First-principles data

compound & symmetry & method & magnetization M [μ_B/atom] \\
\hline
OsY2BI & P-6m2 & PBE & 0.0 \\
eringaite (Sc2Ca3Si3O12) & - & r2SCAN+rVV10 & 0.0 \\
NaIrS2 & R-3m & r2SCAN+rVV10 & 0.0 \\
CaBe2P2 & P-3m1 & r2SCAN+rVV10 & 0.0 \\